{"formula": "bare amorphous InGaZnO4", "case": "F atom (bonded to Si, and to In of the surface) of intact adsorbed SiF4, coverage 0.86 per nm²", "xc": "HSE06 ΔSCF on r2SCAN+rVV10 geometries", "remark": "not checked against measurements; one small patch, and a learned potential made the glass", "F 1s binding energy minus that of F bonded to Si in gaseous SiF₄ [eV]": -3.15}
{"formula": "Dy-doped wurtzite GaN with Dy on 8.33% of cation sites", "case": "stress-free, one quasi-random Ga44Dy4N48 cell", "xc": "HSE06", "remark": "not checked against measurements", "electromechanical coupling coefficient k_t² [%]": 3.2}
{"formula": "CH₂C(O)CHCC(CC)CC on the (10-11) surface of ruthenium", "xc": "rev-vdW-DF2", "shortest interfacial C–Ru bond, adsorbate C to surface Ru [angstrom]": 1.97, "shortest interfacial O–Ru bond, adsorbate O to surface Ru [angstrom]": 2.06, "length of the longest C-C bond within the adsorbed species [angstrom]": 1.48, "internal C-O bond length of the adsorbate [angstrom]": 1.36}
{"formula": "C at the coincidence interface of Mo(110) with N-terminated wurtzite AlN(000-1)", "case": "most stable interstitial site, one solute atom per 0.84 nm², matched at 6:5 surface cells, rotated by 19.5°, AlN strained by 1.4% and -0.6%", "xc": "r²SCAN", "remark": "not checked against measurements; an idealized interface, with no sites tried inside the AlN", "ΔE_seg from a bulk Mo interstitial site (negative = attractive) [eV]": -1.10}
{"formula": "3C-silicon carbide", "sg": "F-43m", "case": "Zn_C center, charge +1, 3 unpaired electrons, no free-carrier scattering, 1e20 defects/cm³", "xc": "r2SCAN + T-matrix and Boltzmann transport", "remark": "this method missed its lab check on dopants that give free carriers; the defect's scattering is probably a little low; leaves out scattering by the defect's spin or reorientation; may not be converged in the phonon mesh", "relative decrease in lattice thermal conductivity κL at room temperature [%]": 58, "defect-induced thermal resistivity at room temperature [m K/kW]": 2.7}
{"formula": "2H-tungsten disulfide", "case": "Al_W center", "xc": "r2SCAN+rVV10", "remark": "this charge state isn't settled", "QTAIM charge of the Al atom with the defect in the 0 charge state [e]": 2.38, "QTAIM charge of the Al atom with the defect in the -1 charge state [e]": 2.39}
{"formula": "AlHMe2 adsorbed on bare Cu(111)", "case": "coverage 1.14 per nm², intact", "xc": "r2SCAN+rVV10", "remark": "this method missed its lab check; counts from the monomer, though the vapour can be largely dimers", "adsorption energy E_ads (negative = exothermic) [eV]": -1.75}
{"formula": "free-standing (010) slab of antipolar orthorhombic (Pbca) Hf₀.₅Zr₀.₅O₂ with 6 cation layers", "case": "indexed on a 10.0 × 5.2 × 5.1 Å cell, Hf and Zr in alternate planes, at +3% biaxial strain, bare", "xc": "PBEsol on r2SCAN+rVV10 geometries", "remark": "not checked against measurements; it may have no barrier to the lower form; only metastable", "specific surface energy (mean of both faces, relative to the equally strained crystal) [J/m²]": 1.4, "ΔE vs. unstrained bulk m-phase (P21/c) [meV per cation]": 509.5, "absolute electrostatic potential energy difference between the vacuum regions on either side of the slab [eV]": 0.38}